DFT results

compound & system & functional & remark & log₁₀ rate constant (s⁻¹) at 200 °C & log₁₀ rate constant (s⁻¹) at 300 °C & log₁₀ rate constant (s⁻¹) at 400 °C \\
\hline
F in-diffusion at Si-terminated IrSi(011) & with b < a < c, F loading of 1.3 atoms/nm², from the most stable site in the first 2.15 Å beneath the surface to the most stable site 2.15–4.3 Å beneath it & r2SCAN+rVV10 + harmonic transition-state theory on rescaled rev-vdW-DF2 geometries and vibrations & not checked against measurements; a host atom moved far off its site; a whole plane shifted sideways, so it may depend on the slab's size & 1.1 & 3.1 & 4.5 \\